{"compound": "BaMgAsH", "space_group": "P3m1", "system": "(11-20) surface, 6.8 Å film", "method": "r2SCAN", "surface energy [J/m²]": 0.79}
{"compound": "Ru3Sc4Si", "system": "thin film exposing the (110) face, thickness ≈ 9 Å, indices referred to the ordered cell", "method": "PBEsol", "lattice constant a [Å]": 4.575, "lattice constant b [Å]": 12.35, "mean distance to the nearest neighbour [Å]": 2.654, "height between the outermost atoms [Å]": 7.279}
{"compound": "Co8Ni3", "space_group": "C2/m", "method": "SOGGA", "net magnetic moment [μB per atom]": 1.38}
{"compound": "Al2S3", "space_group": "R-3", "method": "HISS", "calculated widest gap near the Fermi level [eV]": 3.720, "calculated gap between filled and empty levels [eV]": 3.720, "experimental value": "Al2S3 (α, P61): band gap 4.1 eV (300 K)"}